Computed values

When O_i in amorphous InGaZnO4 generated with a cooling rate of 3 K/ps (at a site where it rests at charge 0 as a peroxide ion, with O bonded to Zn at 1.97 Å, Ga at 2.11 Å, In at 2.29 Å, and O bonded to Zn at 2.08 Å, Zn at 2.14 Å, Fermi level at the conduction band minimum, against ½O2) is calculated with DD-PBE0 (remark: a learned potential made the glass; not checked against measurements, and a related check on crystals missed; a single hole may be bound too weakly; one site in one model), the defect formation energy E^f[X^q] for q = -1 is -0.09 eV.

When the solution-phase reaction H3PO4 + GaCl2(SbH2)(H2O) → P(O)(OH)2(OGaCl2(H2O)) + SbH3 (solvent: water) (undissociated molecules at 1 mol/L in pure water, no explicit solvent) is calculated with ωB97M-V/C-PCM//B3LYP-D4 (remark: checked against only a few measurements), the ΔG at 25 °C is -25.6 kJ/mol.

When yttrium- and gallium-doped Pca2_1 ZrO2 with the two dopants on 6.25% and 6.25% of the cation sites respectively and 3.12% of the O sites vacant for charge compensation (stress-free, one quasi-random Zr28Y2Ga2O62 cell, single domain, axis 1 the long one and 3 along the polarization as counted from fluorite) is calculated with r2SCAN meta-GGA (remark: not checked against measurements; the polar phase is strongly distorted; functionals disagree widely), the piezoelectric strain constant d33 is -4.4 pm/V and the d33,f with in-plane substrate clamping, along c is -5.01 pm/V.

When acetone adsorbed on bare NiSi(010), in the setting Pnma, whose b is the shortest axis (coverage 0.89 per nm², intact) is calculated with rev-vdW-DF2 (remark: the thin slab distorts; the surface is metastable, as it has a lower form), the shortest adsorbate–surface O–Si distance is 1.67 angstrom.

We ran HSE06 hybrid DFT on a substitutional H on an O site in amorphous indium zinc oxide (In/Zn = 2/1) (mean over 3 sites with 2 In + 2 Zn around the site) (remark: a learned potential made the glass; not checked against measurements; leaves out levels buried in the valence band; some of its traps are shallow in r2SCAN, and may ionise in a larger cell) and found that its position of the filled Kohn-Sham defect state relative to the CBM, q = -1 is -0.36 eV.

When gaseous ZnMe(OSiH3)⁻ (doublet, anion of: methyl(siloxo)zinc) is calculated with ωB97X-D3(BJ), the vibrational zero-point energy is 1.699 eV.

We ran unimolecular rate theory on CCSD(T)//PBE0-D3(BJ) on gaseous SiF3N(CH3)2 (10 Pa in 100 Pa of N2) (remark: the same calculation in ωB97M-V missed its lab check on main-group rates) and found that its common logarithm of the upper bound to the total one-step unimolecular thermal decomposition rate in s⁻¹ at 100 °C is -32.6, its common logarithm of the upper bound to the total one-step unimolecular thermal decomposition rate in s⁻¹ at 200 °C is -21.6, its common logarithm of the upper bound to the total one-step unimolecular thermal decomposition rate in s⁻¹ at 300 °C is -14.4, its common logarithm of the upper bound to the total one-step unimolecular thermal decomposition rate in s⁻¹ at 400 °C is -9.4 and its temperature at which the upper bound on the total single-step unimolecular decomposition rate constant reaches 0.01 s⁻¹ is 635 °C.

We ran transition-state theory on CCSD(T)//PBE0-D3(BJ) with Lindemann falloff on the gas-phase reaction CH2C(OH)CHCO → CH2CCCO + H2O (remark: the same calculation in ωB97M-V missed its lab check on main-group rates) and found that its log10 of the first-order rate constant in s⁻¹ at 300 °C under 100 Pa of N2 is -11.2.

We ran ωB97M-V//ωB97X-D3(BJ) on gaseous AlH2(NMe2) (name: (dimethylamido)dihydridoaluminium) and found that its ΔE for cation relaxation from the neutral equilibrium structure is -0.38 eV.

When tetragonal molybdenum silicide (MoSi2) (I4/mmm, #139) (C11b structure, in tension along [100], other stresses relaxed) is calculated with r2SCAN meta-GGA (remark: past the first instability in r2SCAN), the spacing of the Si-Si neighbours stretched most by the load at 15% strain in tension is 2.752 angstrom, the spacing of the Si-Si neighbours stretched most by the load at 16.4% strain in tension is 2.765 angstrom, the spacing of the Si-Si neighbours stretched most by the load at 17.5% strain in tension is 2.774 angstrom, the spacing of the Si-Si neighbours stretched most by the load at 18.1% strain in tension is 2.779 angstrom, the spacing of the Si-Si neighbours stretched most by the load at 18.8% strain in tension is 2.782 angstrom and the spacing of the Si-Si neighbours stretched most by the load at 20% strain in tension is 2.789 angstrom.

When the reaction [C2F3O2]* + Hf(NMe2)4 → NMe2* + [C2F3O2]Hf(NMe2)3 (Hf(NMe2)4 = tetrakis(dimethylamido)hafnium) at a full inhibitor layer of CF3COOH (bound by CF3COOH + OH* → C2O2F3* + H2O; 3.4 per nm²) on amorphous SiO2 with 4.1 OH/nm² (1.45 nm² cell) is calculated with HSE06-D3(BJ)//r2SCAN+rVV10 (remark: not checked against measurements; a higher saddle may lie on the way; from a constrained structure, not a true saddle; one patch of a glass that a learned potential made; the slab has a lower form), the ETS relative to the separated reactants is -0.28 eV.

When a Ga atom (bonded to 4 O at 1.80 to 1.88 Å) in non-crystalline In–Ga–Zn oxide with [In]:[Ga]:[Zn] = 2:1:2 (defect-free, quenched sample 4) is calculated with HSE06 on r2SCAN geometries (remark: such values missed their lab check; a learned potential made the glass), the C_Q(⁷¹Ga) is -15.8 MHz.

When the reaction CCCC* → CCC* + C* on Al-terminated θ-CuAl2(001) is calculated with harmonic transition-state theory on r2SCAN+rVV10//rev-vdW-DF2 (remark: the same calculation in rev-vdW-DF2 missed its lab check on barriers; the surface itself rearranges; a much lower path may exist), the log10 of the site-normalized backward rate constant in s⁻¹ at unit coverages, 300 °C is 3.2.

We ran RPBE on rescaled r2SCAN geometries on H trapped at a vacancy of N in cubic hafnium nitride (HfN) (Fm-3m, #225) (remark: not checked against measurements) and found that its common logarithm of the vacancy content per matrix atom that puts half of the H in H–vacancy complexes at 100 °C is -22.8, its common logarithm of the vacancy content per matrix atom that puts half of the H in H–vacancy complexes at 400 °C is -12.8 and its common logarithm of the vacancy content per matrix atom that puts half of the H in H–vacancy complexes at 800 °C is -8.3.

We ran transition-state theory with Eckart tunneling on PBE0-D3(BJ)//ωB97X-D3(BJ) on the gas-phase reaction Al(CH3)3 + cyclo[NHSiH2NHSiH2] → Al(cyclo[NSiH2NHSiH2])(CH3)2 + CH4 (second reactant: a molecular model of a silazane ring of two Si; surface modeled: silicon nitride) (remark: not checked against measurements; a structure keeps a stray imaginary mode) and found that its log10 of the bimolecular rate constant in cm³/(molecule·s) at 100 °C (high-pressure limit) is -14.1, its log10 of the bimolecular rate constant in cm³/(molecule·s) at 200 °C (high-pressure limit) is -14.3, its log10 of the bimolecular rate constant in cm³/(molecule·s) at 300 °C (high-pressure limit) is -14.3 and its log10 of the bimolecular rate constant in cm³/(molecule·s) at 400 °C (high-pressure limit) is -14.3.

When tricarbonyl(trimethylenemethane)ruthenium adsorbed on hydroxylated monoclinic ZrO2(-111), with 4.5 bridging OH per nm² (1.33 nm² cell, gas at 10 Pa) is calculated with transition-state theory on ωB97M-V//r2SCAN+rVV10 (remark: not checked against measurements), the lg θeq for molecular adsorption at 250 °C, with no reactions considered is -6.4.

We ran CCSD(T)//ωB97X-D3(BJ) on the gas-phase DEA reaction C2HF5 + e⁻ → CF3CHF + F⁻ (parent molecule: pentafluoroethane) (remark: not checked against measurements) and found that its thermodynamic threshold energy at 0 K is 1.70 eV.

We ran rev-vdW-DF2 on the reaction Rh(cod)(Cp)* → Rh(cyclo[CH2CH2CHCHCH2CHCHCH])(Cp)* + H* on Rh(111) (cod: 1,5-cyclooctadiene) (remark: this method puts whole depositions too far uphill; a bond is so stretched that an adsorbate may be little more than its pieces) and found that its reaction energy relative to isolated adsorbed species, without coadsorbate interactions is -1.56 eV.

We ran r2SCAN-D4//ωB97X-D3(BJ) on the gas-phase dissociative ionization e⁻ + HfMeF2 → HfF2⁺ + CH3 + 2 e⁻ (remark: not checked against measurements) and found that its thermodynamic threshold energy at 0 K is 10.59 eV.

We ran PBE0-D3(BJ) on r2SCAN+rVV10 geometries on one NH3 molecule in hydrogen-free a-SiOC containing 9 at.% carbon (Si42C10O64 cell) (at one cell's bottleneck, in a ring of 14 Si, 2 C and 12 O atoms, centred 2.97 Å from the nearest atom of the undisturbed glass, closest contact H to O 2.45 Å) (remark: not checked against measurements; the glass is a bond-switching model; for the intact gas, which may also react with the glass; a lower path may be missing) and found that its percolation barrier for permeation through the glass, measured from the free gas is -0.24 eV and its ETS − E_min for diffusion (TS: highest point of the easiest path through the glass, min: lowest-energy site) is 0.51 eV.

When the reaction Ir(EtCp)(cod)* + H* → Ir(cod)* + EtCpH* on Al/Ir-terminated IrAl(110) (EtCpH: 1-ethylcyclopentadiene, cod: 1,5-cyclooctadiene) is calculated with harmonic transition-state theory on r2SCAN+rVV10//rev-vdW-DF2 (remark: the same calculation in rev-vdW-DF2 missed its lab check on barriers; the path may rise further; a lower path, on which other bonds change too, may exist; only an estimate, as no saddle converged), the lg(kf/s⁻¹) at 200 °C, site-normalised, unit coverages is -4.8, the lg(kf/s⁻¹) at 300 °C, site-normalised, unit coverages is -1.7, the lg(kf/s⁻¹) at 400 °C, site-normalised, unit coverages is 0.5 and the log10 of the site-normalized backward rate constant in s⁻¹ at unit coverages, 300 °C is -19.7.

When ZrO2 with the monoclinic P21/c structure, Sr acceptors on 3.12% of the cation sublattice, O-site vacancies (1.56%) providing charge compensation (clamped to the polar phase's (001) plane at -3% biaxial strain, in its own lowest orientation, one quasi-random Zr31SrO63 cell) is calculated with r2SCAN+rVV10 (remark: not checked against measurements), the energy relative to the polar orthorhombic Pca2_1 film is -13.1 meV per formula unit.

We ran optB88-vdW//rev-vdW-DF2 on the reaction AlH3(N(CH3)3)* → AlH2(N(CH3)3)* + H* on Ir(111) precovered with 11.6 F per nm² (1.03 nm² cell) (remark: the same calculation in rev-vdW-DF2 missed its lab check on clean surfaces' barriers; the saddle has no imaginary mode on a rigid slab; the clean surface's value is doubtful) and found that its ΔETS relative to the clean surface (gas-phase reference for both) is -2.32 eV.

When perovskite SrTiO3 with 3 Zr for Ti in 8 formula units (one quasi-random cell, stress-free, space group P1) is calculated with r2SCAN+rVV10 (remark: not checked against measurements), the ⟨Sr–X⟩ bond length is 2.718 angstrom, the shortest Sr–ligand distance is 2.483 angstrom, the effective coordination number of Sr is 9.9, the maximum Sr displacement from the ideal position is 0.17 angstrom, the ⟨Zr–X⟩ bond length is 2.072 angstrom and the shortest Zr–ligand distance is 2.035 angstrom.